Crystal & Space group & System & Functional & Remark & Result \\
\hline
ordered Y$_3$In$_{0.75}$Al$_{0.25}$ & P4/mmm & In-site Zn (site 2 of 2), 1-in-6 replacement & HSE06 & - & average DOS within approximately ±0.4 eV of the Fermi level 1.049 states/eV per atom \\
Ag$_{14}$InSn & P4/mmm & neutral O in an interstitial position, 32-atom simulation cell & LDA & - & average DOS within approximately ±0.4 eV of the Fermi level 0.273 states/eV per atom \\
Sc2MnCo2Al & C2/m & - & PBEsol & - & average DOS within approximately ±0.4 eV of the Fermi level 1.013 states/eV per atom; spin polarization P close to the Fermi level -18.09 %; highest spin moment of any atom 2.049 Bohr magnetons; excess enthalpy over a mechanical mixture of R$\bar{3}$m Sc$_2$Mn$_3$Al and R$\bar{3}$m Sc$_2$Co$_3$Al -1.725 meV per atom \\
Hf4S5Se2Te & Cm & O substituting for S (site 2 of 5), 1 in 20 & r2SCAN+D3(BJ) & doubtful: the average over energy may be far from the value at the Fermi level itself, and can even change the other way & average DOS within approximately ±0.4 eV of the Fermi level 0.127 states/eV per atom \\
NaSr$_2$Ta$_3$O$_9$ & P$\bar{3}$m1 & - & MS0 & - & average DOS within approximately ±0.4 eV of the Fermi level 0.190 states/eV per atom \\
Sc8Te & P-62m & neutral Sc vacancy (11-fold site), 27-atom cell & HSE06 & - & average DOS within approximately ±0.4 eV of the Fermi level 0.722 states/eV per atom \\
TiRhPdGa & I-4m2 & neutral Ti-on-Ga antisite, 32-atom cell & optB88-vdW & doubtful: the average over energy may be far from the value at the Fermi level itself, and can even change the other way & average DOS within approximately ±0.4 eV of the Fermi level 0.585 states/eV per atom \\
AlB2-type CrB$_2$ & - & Cr-site Rh, 1-in-8 replacement & r2SCAN & - & average DOS within approximately ±0.4 eV of the Fermi level 0.377 states/eV per atom; spin polarization P close to the Fermi level 41.01 %; net spin magnetization integrated over the cell 14.5 Bohr magnetons; highest spin moment of any atom 2.170 Bohr magnetons \\
ordered Hf$_{0.5}$Ti$_{0.5}$W$_7$ & Cmmm & - & PBEsol & - & average DOS within approximately ±0.4 eV of the Fermi level 0.465 states/eV per atom \\
ordered Zr$_{1.75}$Ti$_{0.25}$Co & Imma & distant dopant pair & PBEsol & - & average DOS within approximately ±0.4 eV of the Fermi level 1.214 states/eV per atom; pair interaction energy (negative = attractive) 0.069 eV \\
Ga$_6$N$_5$As & Cm & neutral N vacancy (site 3 of 5), 24-atom simulation cell & r2SCAN & - & average DOS within approximately ±0.4 eV of the Fermi level 0.142 states/eV per atom \\
Nb$_8$Zn$_2$C$_4$AsP & Imm2 & - & vdW-DF3-opt1 & - & average DOS within approximately ±0.4 eV of the Fermi level 0.350 states/eV per atom \\